According to HSE06, platinum incorporated on the boron sublattice in monoclinic Al<sub>7</sub>BN<sub>8</sub> in Cm, No. 8 (chemically ordered alloy) (remark: spin-orbit coupling matters here, and is left out; less sure for a partly filled d or f shell; the host's gap may be too narrow) has a (-1/-2) level relative to the valence band maximum of 3.09 eV, a (-1/-2) level's depth below the conduction band minimum of 1.95 eV, a (-2/-3) level relative to the valence band maximum of 3.92 eV and a (-2/-3) level's depth below the conduction band minimum of 1.13 eV. According to HSE06 + a hydrogenic model with r²SCAN's band mass, yttrium incorporated on the germanium sublattice in triclinic ordered GeSe<sub>0.75</sub>S<sub>0.25</sub> in P-1, No. 2 (ordered alloy, 2i site coordinated by 1 S and 2 Se, mean distance 2.53 Å) (remark: this method missed its lab check) has a (+1/0) level relative to the valence band maximum of 1.45 eV and a (+1/0) level's depth below the conduction band minimum of 0.01 eV. At the DD-RSH-CAM level, a tungsten interstitial defect in orthorhombic MoO<sub>3</sub> (remark: a lower state may be missing; spin-orbit coupling matters here, and is left out; less sure for a partly filled d or f shell; an unsure finite-size correction; a charge may not be stable; this method missed its lab check) shows a (+6/+5) level relative to the valence band maximum of 2.04 eV and a (+6/+5) level's depth below the conduction band minimum of 2.61 eV. According to HSE06, boron incorporated on the phosphorus sublattice in cubic ordered Ga<sub>0.75</sub>Al<sub>0.25</sub>P in P-43m, No. 215 (chemically ordered alloy) (remark: not converged with the cell's size) has a (0/-1) level relative to the valence band maximum of 0.19 eV and a (0/-1) level's depth below the conduction band minimum of 2.10 eV. At the DD-RSH-CAM level, iridium incorporated on the tantalum sublattice in orthorhombic Ta<sub>3</sub>N<sub>5</sub> in Cmcm, No. 63 (8f position, CN = 6 (N), average neighbour distance 2.09 Å) (remark: spin-orbit coupling matters here, and is left out; less sure for a partly filled d or f shell) shows a (+2/-1) level relative to the valence band maximum of 1.08 eV, a (+2/-1) level's depth below the conduction band minimum of 1.23 eV, a (-1/-2) level relative to the valence band maximum of 1.58 eV and a (-1/-2) level's depth below the conduction band minimum of 0.73 eV. According to r²SCAN with HSE06 band edges, yttrium incorporated on the niobium sublattice in ferroelectric LiNbO<sub>3</sub> in R3c, No. 161 (remark: less sure for a partly filled d or f shell; the host's gap is unsure; the carriers probably lie mostly on the host's atoms) has a (0/-2) level relative to the valence band maximum of 1.42 eV and a (0/-2) level's depth below the conduction band minimum of 3.61 eV. At the DD-RSH-CAM level, a gold interstitial defect in cubic BAs in F-43m, No. 216 (remark: a lower state may be missing; spin-orbit coupling matters here, and is left out; less sure for a partly filled d or f shell; a charge may not be stable; this method missed its lab check) shows a (+1/0) level relative to the valence band maximum of 1.35 eV and a (+1/0) level's depth below the conduction band minimum of 0.45 eV. At the HISS level, the complex formed by a hydrogen interstitial defect and tin incorporated on the silicon sublattice in α-quartz SiO<sub>2</sub> in P3<sub>2</sub>21, No. 154 (N↑ − N↓ equivalent to 1 μB at q = 0 and 0 μB at q = -1) (remark: it has rearranged away from the named sites; this method missed its lab check) shows a (0/-1) level relative to the valence band maximum of 5.14 eV and a (0/-1) level's depth below the conduction band minimum of 3.83 eV. According to r²SCAN, aluminum incorporated on the hafnium sublattice in ordered Hf<sub>0.5</sub>Zr<sub>0.5</sub>O<sub>2</sub> in Pc, No. 7 (N↑ − N↓ equivalent to 1 μB at q = 0 and 0 μB at q = -1) (remark: the same atoms are lower as another defect; this method missed its lab check) has a (0/-1) level relative to the valence band maximum of 0.39 eV and a (0/-1) level's depth below the conduction band minimum of 4.08 eV. According to DD-RSH-CAM, a tungsten interstitial defect in B-Nb<sub>2</sub>O<sub>5</sub> (remark: a lower state may be missing; spin-orbit coupling matters here, and is left out; less sure for a partly filled d or f shell; the guest may have taken a host atom's site; this method missed its lab check) has a (+5/+4) level relative to the valence band maximum of 3.48 eV, a (+5/+4) level's depth below the conduction band minimum of 1.34 eV, a (+4/+2) level relative to the valence band maximum of 3.88 eV and a (+4/+2) level's depth below the conduction band minimum of 0.94 eV. At the DD-r²SCAN level, the complex formed by a carbon interstitial defect and a substitutional bismuth atom in diamond cubic Si (N↑ − N↓ equivalent to 0 μB at q = +1 and 1 μB at q = 0, higher-lying local minimum at q = 0) shows a (+1/0) level relative to the valence band maximum of 0.58 eV and a (+1/0) level's depth below the conduction band minimum of 0.57 eV. At the HSE06 level, a tungsten interstitial defect in rock-salt PbSe (remark: a lower state may be missing; spin-orbit coupling matters here, and is left out; less sure for a partly filled d or f shell; this method missed its lab check) shows a (+4/+3) level relative to the valence band maximum of 0.55 eV and a (+4/+3) level's depth below the conduction band minimum of 0.17 eV. According to HSE06, As on F's site in CaF2 in Fm-3m (remark: a charge may not be stable; the host's gap may be too narrow) has a (+4/+3) level relative to the valence band maximum of 3.76 eV, a (+4/+3) level's depth below the conduction band minimum of 5.68 eV, a (+3/+2) level relative to the valence band maximum of 3.97 eV and a (+3/+2) level's depth below the conduction band minimum of 5.47 eV. At the r²SCAN level, phosphorus incorporated on the oxygen sublattice in beta-Ga<sub>2</sub>O<sub>3</sub> (O site with 4 Ga ligands, mean bond length 2.01 Å, net spin moment 1 μB when the charge is +4 and 0 μB when it is +3) (remark: it has rearranged away from the named sites; one charge is never the lowest (negative U); the same atoms are lower as another defect; an unsure charge correction; this method missed its lab check) shows a (+4/+3) level relative to the valence band maximum of 0.74 eV and a (+4/+3) level's depth below the conduction band minimum of 2.28 eV. According to DD-r²SCAN, the complex formed by magnesium incorporated on the aluminum sublattice and hafnium incorporated on the aluminum sublattice in wurtzite AlN in P6<sub>3</sub>mc, No. 186 (most stable configuration of each charge state) (remark: not checked against measurements) has a (0/-1) level relative to the valence band maximum of 5.89 eV, a pressure dependence of the (0/-1) level above E<sub>V</sub>, d(E<sub>T</sub> − E<sub>V</sub>)/dP of 13 meV/GPa and a pressure coefficient of E<sub>C</sub> − ε(0/-1) of 31 meV/GPa. According to DD-RSH-CAM, silicon incorporated on the indium sublattice in cubic ordered In<sub>0.25</sub>Al<sub>0.75</sub>As in P-43m, No. 215 (chemically ordered alloy) (remark: this method missed its lab check) has a (+1/-1) level relative to the valence band maximum of 2.11 eV and a (+1/-1) level's depth below the conduction band minimum of 0.15 eV.